DFT results

Formula & Space group & Functional & Shear modulus [GPa] & Young's modulus [GPa] & Poisson ratio & Density [g/cm³] & Hydrostatic bulk modulus [GPa] & Universal anisotropy index \\
\hline
Mn3FeP2 & Pmc21 & r2SCAN meta-GGA & 79.6 & 200 & 0.26 & 6.45 & 136 & 0.61 \\
Ho$_2$Co$_3$Si$_5$ & C2/c, monoclinic & r2SCAN meta-GGA & 94.2 & 234 & 0.24 & 7.44 & 151 & 0.16 \\
NiFeSe$_4$ & P2$_1$/c, monoclinic & r2SCAN meta-GGA & 76.0 & 178 & 0.17 & 6.95 & 90.6 & 0.10 \\
Y$_4$PTeSe$_2$ & P2/m, monoclinic & r2SCAN+rVV10 & 47.3 & 118 & 0.25 & 5.62 & 79.5 & 1.1 \\